{"formula": "trigonal GeSiAsP", "sg": "P3m1", "xc": "r²SCAN+rVV10", "root-mean-square displacement of Ge along one axis at 0 K [angstrom]": 0.042, "root-mean-square displacement of Si along one axis at 0 K [angstrom]": 0.050, "root-mean-square displacement of As along one axis at 0 K [angstrom]": 0.043, "root-mean-square displacement of P along one axis at 0 K [angstrom]": 0.051}
{"formula": "rhombohedral La₂ZnFeO₆", "sg": "R-3", "xc": "r²SCAN+U", "root-mean-square displacement of La along one axis at 0 K [angstrom]": 0.035, "root-mean-square displacement of Zn along one axis at 0 K [angstrom]": 0.038, "root-mean-square displacement of Fe along one axis at 0 K [angstrom]": 0.036, "root-mean-square displacement of O along one axis at 0 K [angstrom]": 0.064}
{"formula": "rhombohedral SrGeF", "sg": "R-3m", "xc": "r2SCAN meta-GGA", "root-mean-square displacement of Sr along one axis at 0 K [angstrom]": 0.042, "root-mean-square displacement of Ge along one axis at 0 K [angstrom]": 0.042, "root-mean-square displacement of F along one axis at 0 K [angstrom]": 0.065}
{"formula": "trigonal LiCaNiF₆", "sg": "P-31c", "xc": "r²SCAN+U", "root-mean-square displacement of Li along one axis at 0 K [angstrom]": 0.087, "root-mean-square displacement of Ca along one axis at 0 K [angstrom]": 0.049, "root-mean-square displacement of Ni along one axis at 0 K [angstrom]": 0.041, "root-mean-square displacement of F along one axis at 0 K [angstrom]": 0.065}
{"formula": "orthorhombic CuSnIrS₄", "sg": "Imma", "xc": "r2SCAN meta-GGA", "root-mean-square displacement of Cu along one axis at 0 K [angstrom]": 0.051, "root-mean-square displacement of Sn along one axis at 0 K [angstrom]": 0.035, "root-mean-square displacement of Ir along one axis at 0 K [angstrom]": 0.027, "root-mean-square displacement of S along one axis at 0 K [angstrom]": 0.045}
{"formula": "rhombohedral MnFeTi(PO₄)₃", "sg": "R3c", "xc": "r²SCAN+U", "root-mean-square displacement of Mn along one axis at 0 K [angstrom]": 0.049, "root-mean-square displacement of Fe along one axis at 0 K [angstrom]": 0.039, "root-mean-square displacement of Ti along one axis at 0 K [angstrom]": 0.038, "root-mean-square displacement of P along one axis at 0 K [angstrom]": 0.039, "root-mean-square displacement of O along one axis at 0 K [angstrom]": 0.060}
{"formula": "trigonal GaSiS₃", "sg": "P-31m", "xc": "r²SCAN+rVV10", "root-mean-square displacement of Ga along one axis at 0 K [angstrom]": 0.048, "root-mean-square displacement of Si along one axis at 0 K [angstrom]": 0.048, "root-mean-square displacement of S along one axis at 0 K [angstrom]": 0.051}
{"formula": "orthorhombic CH₃KN₂O", "sg": "Pbca", "xc": "r²SCAN+rVV10", "root-mean-square displacement of K along one axis at 0 K [angstrom]": 0.065, "root-mean-square displacement of C along one axis at 0 K [angstrom]": 0.060, "root-mean-square displacement of O along one axis at 0 K [angstrom]": 0.072, "root-mean-square displacement of N along one axis at 0 K [angstrom]": 0.074, "root-mean-square displacement of H along one axis at 0 K [angstrom]": 0.136}
{"formula": "orthorhombic TiNi₂Cu", "sg": "Pmmn", "xc": "r2SCAN meta-GGA", "root-mean-square displacement of Ti along one axis at 0 K [angstrom]": 0.042, "root-mean-square displacement of Ni along one axis at 0 K [angstrom]": 0.041, "root-mean-square displacement of Cu along one axis at 0 K [angstrom]": 0.040}
{"formula": "Ruddlesden-Popper Sr₃Fe₂O₇", "xc": "r²SCAN+U", "root-mean-square displacement of Sr along one axis at 0 K [angstrom]": 0.038, "root-mean-square displacement of Fe along one axis at 0 K [angstrom]": 0.035, "root-mean-square displacement of O along one axis at 0 K [angstrom]": 0.060}
{"formula": "fcc Ir", "xc": "r2SCAN meta-GGA", "root-mean-square displacement of Ir along one axis at 0 K [angstrom]": 0.025}
{"formula": "SrGa2Te4", "sg": "Cccm", "xc": "r²SCAN+rVV10", "root-mean-square displacement of Sr along one axis at 0 K [angstrom]": 0.050, "root-mean-square displacement of Ga along one axis at 0 K [angstrom]": 0.046, "root-mean-square displacement of Te along one axis at 0 K [angstrom]": 0.042}
{"formula": "tetragonal SmOBr", "sg": "P4/nmm", "xc": "r²SCAN+rVV10", "root-mean-square displacement of Sm along one axis at 0 K [angstrom]": 0.033, "root-mean-square displacement of O along one axis at 0 K [angstrom]": 0.053, "root-mean-square displacement of Br along one axis at 0 K [angstrom]": 0.047}
{"formula": "monoclinic BaLaZrN₃", "sg": "P2₁/m", "xc": "r2SCAN meta-GGA", "root-mean-square displacement of Ba along one axis at 0 K [angstrom]": 0.037, "root-mean-square displacement of La along one axis at 0 K [angstrom]": 0.033, "root-mean-square displacement of Zr along one axis at 0 K [angstrom]": 0.034, "root-mean-square displacement of N along one axis at 0 K [angstrom]": 0.063}
{"formula": "rhombohedral SrCaF₄", "sg": "R-3m", "xc": "r2SCAN meta-GGA", "root-mean-square displacement of Sr along one axis at 0 K [angstrom]": 0.039, "root-mean-square displacement of Ca along one axis at 0 K [angstrom]": 0.048, "root-mean-square displacement of F along one axis at 0 K [angstrom]": 0.062}
{"formula": "monoclinic BaAuO₂", "sg": "C2/m", "xc": "r2SCAN meta-GGA", "root-mean-square displacement of Ba along one axis at 0 K [angstrom]": 0.041, "root-mean-square displacement of Au along one axis at 0 K [angstrom]": 0.034, "root-mean-square displacement of O along one axis at 0 K [angstrom]": 0.060}
{"formula": "InAlP2", "sg": "P-4m2", "xc": "r2SCAN meta-GGA", "root-mean-square displacement of In along one axis at 0 K [angstrom]": 0.040, "root-mean-square displacement of Al along one axis at 0 K [angstrom]": 0.052, "root-mean-square displacement of P along one axis at 0 K [angstrom]": 0.048}
{"formula": "rhombohedral Bi₃InTe₆", "sg": "R3m", "xc": "r²SCAN+rVV10", "root-mean-square displacement of Bi along one axis at 0 K [angstrom]": 0.038, "root-mean-square displacement of In along one axis at 0 K [angstrom]": 0.048, "root-mean-square displacement of Te along one axis at 0 K [angstrom]": 0.042}
{"formula": "dehydrated K-natrolite (K₂Al₂Si₃O₁₀)", "xc": "r2SCAN meta-GGA", "root-mean-square displacement of K along one axis at 0 K [angstrom]": 0.076, "root-mean-square displacement of Al along one axis at 0 K [angstrom]": 0.047, "root-mean-square displacement of Si along one axis at 0 K [angstrom]": 0.044, "root-mean-square displacement of O along one axis at 0 K [angstrom]": 0.063}
{"formula": "cubic PtSbS", "sg": "P2₁3", "xc": "r2SCAN meta-GGA", "root-mean-square displacement of Pt along one axis at 0 K [angstrom]": 0.032, "root-mean-square displacement of Sb along one axis at 0 K [angstrom]": 0.034, "root-mean-square displacement of S along one axis at 0 K [angstrom]": 0.051}
{"formula": "ilmenite-type NiMnO₃", "xc": "r²SCAN+U", "root-mean-square displacement of Ni along one axis at 0 K [angstrom]": 0.038, "root-mean-square displacement of Mn along one axis at 0 K [angstrom]": 0.033, "root-mean-square displacement of O along one axis at 0 K [angstrom]": 0.050}
{"formula": "rhombohedral CsMgH₃", "sg": "R-3m", "xc": "r2SCAN meta-GGA", "root-mean-square displacement of Cs along one axis at 0 K [angstrom]": 0.046, "root-mean-square displacement of Mg along one axis at 0 K [angstrom]": 0.060, "root-mean-square displacement of H along one axis at 0 K [angstrom]": 0.149}
{"formula": "YScSe3", "sg": "R3", "xc": "r²SCAN+rVV10", "root-mean-square displacement of Y along one axis at 0 K [angstrom]": 0.041, "root-mean-square displacement of Sc along one axis at 0 K [angstrom]": 0.048, "root-mean-square displacement of Se along one axis at 0 K [angstrom]": 0.043}
{"formula": "tetragonal Hf₂ZrNi₄Bi₄", "sg": "I-42m", "xc": "r2SCAN meta-GGA", "root-mean-square displacement of Hf along one axis at 0 K [angstrom]": 0.030, "root-mean-square displacement of Zr along one axis at 0 K [angstrom]": 0.035, "root-mean-square displacement of Ni along one axis at 0 K [angstrom]": 0.041, "root-mean-square displacement of Bi along one axis at 0 K [angstrom]": 0.030}